Computed values

Calculations on Ba2NiAs2 [C2/m] with r2SCAN+rVV10 yield a number of 5p electrons per barium atom in filled states of 6.0, an occupied Ba 5p band center relative to the Fermi level of -13.42 eV, a number of 3d electrons per nickel atom in filled states of 9.0, an occupied Ni 3d band center relative to the Fermi level of -1.40 eV, a number of 4s electrons per arsenic atom in filled states of 1.8 and an occupied As 4s band center relative to the Fermi level of -10.17 eV.